DFT results

Calculations on a free-standing (011) film of 12 cation layers cut from polar orthorhombic (Pca21) HfO2 (polar axis c, 1×2 cell, with 1 × (O²⁻ added on the positive face and O²⁻ taken off on the negative face) per 74 Å² cell) with PBEsol on r2SCAN+rVV10 geometries (remark: not checked against measurements) yield a surface formation energy (mean of both faces) of 1.61 J m-2, an E − E(bulk monoclinic P21/c) of 371.8 meV per cation, a polymorph energy of the bulk from which the slab was cut, measured from the monoclinic (P21/c) bulk of 60.0 meV per cation, a total-energy difference from the pristine slab per charge pair introduced at the surfaces (negative = stabilizing) of -3.531 eV and a vacuum level difference between the polar faces (positive minus negative) of -0.03 eV.